r2SCAN on r2SCAN+rVV10 geometries gives a T-phase (P42/nmc) Hf0.5Zr0.5O2 (101) film with 6 layers of metal ions and vacuum on both sides (orientation referred to a 3.6 × 3.6 × 5.2 Å cell, alternate Hf and Zr planes, clean slab, 1 Ca replacing Hf and 1 O vacancy per 45 Å² lateral cell, dopants at the surface cation layer) (remark: the same calculation in r2SCAN+rVV10 missed its lab check; the doped film is only metastable; the doped film is only metastable with the dopants in the middle; includes a rearrangement of a face with the dopants in the middle) a segregation energy of calcium relative to the middle of the film, negative if favourable of -1.390 eV per Ca.